First-principles data

BaPdZn2Al (Imm2, orthorhombic) (at 2 GPa) was studied in rev-vdW-DF2, where its calculated Eg equals 0.00 eV.

BaMgLa2O5 (Immm, orthorhombic) was studied in HSE, where its calculated Eg equals 4.02 eV.